Computed values

Compound, System, Theory, "Distance from the Zr atom to its nearest neighbour, O (charge +1) [Å]", Displacement of the Zr atom from the lattice site (charge +1) [Å], "Distance from the Zr atom to its nearest neighbour, O (charge 0) [Å]", Displacement of the Zr atom from the lattice site (charge 0) [Å], "Distance from the Zr atom to its nearest neighbour, O (charge -1) [Å]", Displacement of the Zr atom from the lattice site (charge -1) [Å]
rhombohedral perovskite LaAlO₃, Zr incorporated on the La sublattice (Zr_La), HSE06, 2.23, 0.32, 2.24, 0.63, 2.24, 0.74